First-principles data

Mn4Pd3Cu [No. 123] / DFT (PBEsol) (remark: not the ground state) / energy of formation: 0.02 eV/atom
ScInN2 [P4/nmm] / MS-PBEl / energy of formation: -0.74 eV/atom